{"compound": "RhCo", "space_group": "R-3m", "system": "neutral Co-on-Rh antisite, 32-atom cell, Rh-rich", "method": "r2SCAN", "remark": "doubtful: it includes the strain energy of another functional's geometry", "ΔEf [eV]": -0.01}
{"compound": "IrCoCu2Al4", "space_group": "Cmm2", "system": "neutral v(Al) center (site 3 of 3), 32-atom cell, from the pure elements", "method": "MACE-MPA-0 (machine-learned potential)", "ΔEf [eV]": 2.61}
{"compound": "CsTiF3", "space_group": "Pm-3m", "system": "neutral Cs vacancy, 40-atom cell, from the pure elements", "method": "vdW-DF-cx", "remark": "doubtful: it includes the strain energy of another functional's geometry", "ΔEf [eV]": 1.28}
{"compound": "monoclinic NaOH", "space_group": "P21/m", "system": "neutral O vacancy, 24-atom cell, from the pure elements", "method": "SevenNet-0 (machine-learned potential)", "ΔEf [eV]": 3.87}
{"compound": "1T-TiSe2", "system": "neutral v(Se) center, under -3.6% of biaxial strain in the (0001) plane, 27-atom cell, Ti-rich", "method": "rev-vdW-DF2", "remark": "doubtful: it includes the strain energy of another functional's geometry", "ΔEf [eV]": 0.68}
{"compound": "γ-Si3N4", "system": "neutral v(Si) center (4-fold site), 28-atom cell, Si-rich", "method": "revPBE", "remark": "doubtful: it includes the strain energy of another functional's geometry", "ΔEf [eV]": 8.92}
{"compound": "4H-Ge", "space_group": "P63/mmc", "system": "neutral Ge vacancy (site 1 of 2), 32-atom cell, from the pure elements", "method": "GFN1-xTB (tight binding)", "ΔEf [eV]": 0.80}
{"compound": "RbAlSiO4", "space_group": "P63", "system": "neutral v(Si) center, 42-atom cell, from the pure elements", "method": "PBE", "ΔEf [eV]": 15.69}